Task: estimate the r²SCAN result for TlBC4N4 in I41/a.
Answer: shear modulus 7 GPa and elastic modulus (E) 18 GPa

Q: What does r²SCAN give for Mo$_{4}$Nb$_{3}$W$_{2}$ in P-3m1, No. 164 (remark: −2.30 eV and −2.34 eV on other faces)?
A: The DFT-r2SCAN adsorption energy of atomic oxygen is -1.51 eV.

Q: What does r²SCAN+rVV10 give for PbLa2Te4 in I-42d?
A: The formation energy is -1.46 eV per atom.

Task: estimate the r²SCAN result for Fe$_{13}$Re$_{3}$ in Amm2, No. 38.
Answer: shear modulus 97 GPa and elastic modulus (E) 254 GPa

Q: What does the study of a defect (r²SCAN+rVV10, against HSE06's band edges) give for Zn$_{i}$ in AsBi$_{3}$Te$_{6}$ in R3m, No. 160?
A: The formation energy of the defect with the Fermi level at mid-gap, under growth conditions that favour it is 0.67 eV and the interstitial formation energy at mid-gap (elemental reference) is -0.38 eV.

Q: What does r²SCAN give for InMgNi in P6$_{3}$/mmc, No. 194?
A: The volume per atom is 16.8 Å^3/atom.

Task: estimate the r²SCAN result for the (100) surface of TiNb2 in C2/m.
Answer: surface energy σ 2.01 J/m²

Task: estimate the r²SCAN+rVV10 result for the (012) surface of SnGeSe2 in Pmc21.
Answer: surface energy σ 0.36 J/m²

Task: estimate the r²SCAN+rVV10 result for B$_{2}$Ir$_{3}$Pr in P6/mmm, No. 191.
Answer: shear modulus 141 GPa and elastic modulus (E) 359 GPa

Task: estimate the r²SCAN result for Cd$_{8}$HfP$_{32}$Si$_{16}$Zn$_{7}$ in I-4, No. 82.
Answer: calculated density 3.82 g/cm3 and cohesive energy (E$_{coh}$) 3.57 eV per atom

Task: estimate the r²SCAN result for Hf$_{8}$O$_{48}$RuTi$_{15}$ in P1, No. 1.
Answer: volume per atom 11.5 Å^3/atom

Q: What does r²SCAN give for N$_{3}$SrW in P1, No. 1?
A: The magnetic moment is 0.00 μ_B/atom.

Task: estimate the r²SCAN result for Al$_{2}$SiTe in C2/m, No. 12.
Answer: bulk modulus B$_{0}$ 28 GPa

Q: What does QSGW with the vertex give for YInS3 in P21/m?
A: The quasiparticle band gap from QSGW including vertex corrections is 3.74 eV and the minimum direct band gap from QSGW with vertex corrections is 3.78 eV.

Task: estimate the HSE06+D3 result for wurtzite-stannite CdCu$_{2}$S$_{4}$Si.
Answer: magnetic moment 0.00 μ_B/atom

Task: estimate the r²SCAN0 result for Ag$_{8}$Bi$_{7}$F$_{32}$Ti in I4/mmm, No. 139.
Answer: calculated bandgap 4.07 eV